Computed values

* rhombohedral Mo₄V₃ (space group No. 148): DFT (PBEsol) density of states within about 0.4 eV of the Fermi level 0.708 states/eV per atom
* orthorhombic Nb₆HfC₂N₅ (space group No. 44): DFT (PBEsol) density of states within about 0.4 eV of the Fermi level 0.415 states/eV per atom
* monoclinic Co₆IrCu₂Ru₆ (space group No. 8), uniaxial strain ε = -0.8% along [001]: HISS (remark: not the ground state) density of states within about 0.4 eV of the Fermi level 0.410 states/eV per atom, spin polarisation near the Fermi level -26.32 %, largest spin moment on one atom 2.417 μB
* monoclinic Sn₃In₃Pd₄ (space group No. 13): HSE06 hybrid DFT density of states within about 0.4 eV of the Fermi level 0.316 states/eV per atom
* orthorhombic Ga₃Co₄V (space group No. 63), under 5 GPa: r2SCAN meta-GGA density of states within about 0.4 eV of the Fermi level 0.467 states/eV per atom, spin polarisation near the Fermi level 50.23 %, largest spin moment on one atom 0.736 μB
* Nb10Pb7 (space group P-31m): TM density of states within about 0.4 eV of the Fermi level 0.649 states/eV per atom
* rhombohedral SnIn₃Ag₈ (space group No. 160), uniaxial strain ε = +1% along [0001]: TASK density of states within about 0.4 eV of the Fermi level 0.316 states/eV per atom
* monoclinic VTeS (space group No. 10), ferromagnetic (001) planes stacked antiferromagnetically: r2SCAN+D3(BJ) density of states within about 0.4 eV of the Fermi level 0.508 states/eV per atom, largest spin moment on one atom 1.440 μB, energy relative to the ferromagnetic start -0.02 meV per V atom
* tetragonal Co₈W₃Mn (space group No. 115): r2SCAN meta-GGA density of states within about 0.4 eV of the Fermi level 0.957 states/eV per atom, spin polarisation near the Fermi level -39.81 %, largest spin moment on one atom 3.638 μB
* tetragonal InPdCoHf (space group No. 129): r2SCAN meta-GGA (remark: doubtful) density of states within about 0.4 eV of the Fermi level 0.415 states/eV per atom, spin polarisation near the Fermi level 12.36 %, largest spin moment on one atom 1.451 μB
* monoclinic Ti₂Hf₂S₅Se₃ (space group No. 6): rev-vdW-DF2 density of states within about 0.4 eV of the Fermi level 0.222 states/eV per atom
* trigonal W₄VS₆Se₄ (space group No. 156): r2SCAN+rVV10 density of states within about 0.4 eV of the Fermi level 0.477 states/eV per atom, spin polarisation near the Fermi level 19.37 %, largest spin moment on one atom 1.303 μB
* tetragonal BiY₂Te (space group No. 123): WC density of states within about 0.4 eV of the Fermi level 0.411 states/eV per atom
* monoclinic Al₈Pt₄IrCo (space group No. 12), -0.8% equibiaxial strain in (010): r2SCAN meta-GGA density of states within about 0.4 eV of the Fermi level 0.170 states/eV per atom, energy relative to the unstrained cell 2.039 meV/atom, mean in-plane stress, positive in tension -2.781 GPa
* orthorhombic Y₄SiPTeSe (space group No. 74), C2/m ordering, 100% unlike pairs: HSE06 hybrid DFT density of states within about 0.4 eV of the Fermi level 0.215 states/eV per atom
* monoclinic Lu₃GeS₂ (space group No. 15): DFT (PBEsol) density of states within about 0.4 eV of the Fermi level 0.250 states/eV per atom
* SrLa3Mg4 (space group P4/mmm): r2SCAN+SOC density of states within about 0.4 eV of the Fermi level 1.016 states/eV per atom
* tetragonal Ni₃Pt₂CoFe₆ (space group No. 99): DFT (PBEsol) density of states within about 0.4 eV of the Fermi level 0.908 states/eV per atom, spin polarisation near the Fermi level -48.86 %, largest spin moment on one atom 2.765 μB
* tetragonal WHfO₄ (space group No. 109), fixed IrWO₄ cell: r2SCAN meta-GGA density of states within about 0.4 eV of the Fermi level 0.372 states/eV per atom
* monoclinic V₄SeS₃Te₄ (space group No. 8): r2SCAN+D3(BJ) density of states within about 0.4 eV of the Fermi level 0.461 states/eV per atom, spin polarisation near the Fermi level 51.50 %, largest spin moment on one atom 1.558 μB
* V6WPd (space group Fmmm): r2SCAN meta-GGA density of states within about 0.4 eV of the Fermi level 0.883 states/eV per atom
* tetragonal Cu₄CaAs₂ (space group No. 136): rev-vdW-DF2 density of states within about 0.4 eV of the Fermi level 0.236 states/eV per atom
* rhombohedral Hf₄Ca₃SrSb₈ (space group No. 166), under 6 GPa: LAK density of states within about 0.4 eV of the Fermi level 0.194 states/eV per atom
* rhombohedral Ni₆Ti₇ (space group No. 166), +0.75% equibiaxial strain in (0001): r2SCAN+rVV10 density of states within about 0.4 eV of the Fermi level 1.162 states/eV per atom, energy relative to the unstrained cell 1.459 meV/atom, mean in-plane stress, positive in tension 2.158 GPa